First-principles data

Q: What does HSE06 hybrid DFT give for Cu on Ti's site in anatase TiO2 [I41/amd] (charge -2, spin 1/2, about C2v symmetry, nucleus: Cu with 6 O at 1.95 to 2.32 Å, part of the defect and with the most spin) (remark: transition-metal guests' couplings missed their lab check; much of the isotropic part may be the PAW potential's error; the orbital term is left out, and may be large)?
A: The smallest-magnitude principal value of the ⁶³Cu hyperfine tensor is -77.5 MHz, the ⁶³Cu principal hyperfine coupling constant (intermediate in magnitude) is 152 MHz, the largest-magnitude principal value of the ⁶³Cu hyperfine tensor is -840 MHz and the A_iso^core(⁶³Cu) is -244 MHz.